- non-crystalline In-Ga oxide of metal composition In:Ga = 1:5, O atom (of a hydroxyl; neighbours Ga at 1.87 Å (which has 4 O), Ga at 2.06 Å (5 O); H at 0.972 Å; 0.97 Å from the defect) at interstitial H (charge +1; as a hydroxyl; nearest metals Ga at 2.4 Å, Ga at 2.5 Å, Ga at 2.6 Å, Ga at 2.8 Å and Ga at 3.1 Å): r2SCAN with half a core hole (remark: such values missed their lab check; a learned potential made the glass; includes a lasting rearrangement of the glass) O K-edge absorption onset shift relative to the same atom without the defect 2.13 eV, E_centroid(with defect) − E_centroid(without defect) for the same atom's O K-edge absorption 1.28 eV
- non-crystalline Ga-Zn oxide of metal composition Ga:Zn = 1:5, O atom (neighbours Zn at 1.95 Å (which has 4 O), Zn at 1.97 Å (4 O), Zn at 1.99 Å (4 O), Zn at 2.01 Å (4 O); 2.16 Å from the defect) at an O vacancy (charge +2; the missing O was bonded to 4 Zn; nearest metals Zn at 2.1 Å, Zn at 2.4 Å, Zn at 2.5 Å, Zn at 2.5 Å and Zn at 3.0 Å): r2SCAN with half a core hole (remark: such values missed their lab check; a learned potential made the glass) O K-edge absorption onset shift relative to the same atom without the defect 0.00 eV, E_centroid(with defect) − E_centroid(without defect) for the same atom's O K-edge absorption -0.28 eV
- amorphous In2O3 (a-In2O3), O atom (of a hydroxyl; neighbours In at 2.22 Å (which has 5 O), In at 2.30 Å (6 O), In at 2.38 Å (6 O); H at 0.980 Å; 0.98 Å from the defect) at interstitial H (charge +1; as a hydroxyl; nearest metals In at 2.4 Å, In at 2.6 Å, In at 2.7 Å, In at 2.9 Å and In at 3.0 Å): LAK with a full core hole on r2SCAN geometries (remark: such values missed their lab check; a learned potential made the glass) O K-edge absorption onset shift relative to the same atom without the defect 2.29 eV, E_centroid(with defect) − E_centroid(without defect) for the same atom's O K-edge absorption 1.09 eV
- non-crystalline Ga-Zn oxide of metal composition Ga:Zn = 5:1, O atom (of a hydroxyl; neighbours Zn at 1.98 Å (which has 5 O), Ga at 2.11 Å (5 O), Ga at 2.18 Å (5 O); H at 0.969 Å; 0.97 Å from the defect) at interstitial H (charge +1; as a hydroxyl; nearest metals Ga at 2.4 Å, Zn at 2.4 Å, Ga at 2.6 Å, Ga at 3.1 Å and Ga at 3.2 Å): r2SCAN with a full core hole (remark: such values missed their lab check; a learned potential made the glass) O K-edge absorption onset shift relative to the same atom without the defect 1.70 eV, E_centroid(with defect) − E_centroid(without defect) for the same atom's O K-edge absorption 0.34 eV